Calculated properties

Q: What does HSE give for HfVSi₂O₇ (C2, No. 5)?
A: The heat of formation is -3.03 eV/atom.